Calculated properties

HSE06-D3(BJ)//r2SCAN+rVV10 run on H-passivated GaN(0001), except at the reaction site, reaction H2O(g) + C2H5* → OH* + C2H6(g) (exchange with a surface group; the molecule's H atom bonds to the surface group's C atom, and the rest of the molecule stays on the surface) at a surface Ga atom, fractional H surface coverage 0.75, Ga-H at a neighbouring site, slab supercell with 1.05 nm² surface area per side (remark: not checked against measurements) finished: activation energy from the adsorbed state = 1.02 eV, apparent activation energy (TS relative to the separated reactants) = -0.32 eV, barrier for the back reaction of the adsorbed products = 0.60 eV